According to HSEsol, WGe2 (space group I4/mmm) has a calculated band gap of 0.00 eV.
According to SG4, the (10-10) surface of Sc2Hf3N4 (space group P-3m1) (11.0 Å film) has a calculated band gap of 0.00 eV.
At the DFT-r2SCAN level, Nb2TaSc3C6 (010) (space group C2/m, #12) (slab thickness = 9.5 Å) shows a calculated band gap of 0.00 eV.
According to DFT-PBEsol, ZnAuRh2Ba4 (11-20) (space group P-6m2, #187) (slab thickness = 9.0 Å) has a calculated band gap of 0.00 eV.
According to HSE12s, In3Pd2PtY3 (space group P-62m, #189) has a calculated band gap of 0.00 eV.
According to DFT-HSE06, NiPd5 (space group C2/m, #12) has a calculated band gap of 0.00 eV.
According to DFT-HSE06, a sheet of BiSb2GaSe6 (space group Cm) (2 layers) has a calculated band gap of 0.96 eV.
At the DFT-HSE06 level, a (001) surface slab of AlLaGe2 (~7 Å thick, indexed on the ordered crystal's axes, outermost Al replaced by Co) shows a calculated band gap of 0.00 eV.